DFT results

formula & symmetry & functional & result \\
\hline
Ta$_2$Pd$_4$Hg$_3$ & No. 12 & PBEsol & average distance between Hg and its 12 nearest neighbours 2.892 Å \\
Hf$_3$Cd$_2$HgGa$_6$ & No. 12 & r2SCAN & average distance between Hg and its 12 nearest neighbours 2.947 Å; average distance between Cd and its 12 nearest neighbours 2.939 Å \\
ZrPt$_4$Hg$_2$Au$_2$ & No. 44 & r2SCAN & average distance between Hg and its 12 nearest neighbours 2.922 Å \\
Zr$_3$Co$_3$Zn$_2$Hg & No. 38 & PBEsol & average distance between Hg and its 12 nearest neighbours 2.916 Å \\